Formula	Symmetry	Case	Theory	Remark	Result
Cs₂SnBrI₃	No. 107	-	GGA-PBEsol	-	energy of formation -1.34 eV per atom
Cs₂LaInI₆	No. 123	-	DFT-LDA	doubtful: it includes the strain energy of another functional's geometry	energy of formation -1.53 eV per atom
ordered Ba₀.₅Ca₀.₅Cu₄P₂	No. 12	under biaxial strain of +0.75% in the (100) plane	PET-OMat-S (machine-learned potential)	-	volume 16.7 Å³ per atom
ordered Ga₀.₂₅Al₀.₇₅P₀.₇₅As₀.₂₅	No. 160	with the lattice vectors of GaAl₃P₃Sb	GGA-PBEsol	-	elastic constant C13 25.88 GPa; elastic constant C33 136.0 GPa; elastic constant C44 39.53 GPa; Poisson's ratio (Hill average) 0.214; longitudinal speed of sound in a polycrystal 6.395 km/s; transverse speed of sound in a polycrystal 3.859 km/s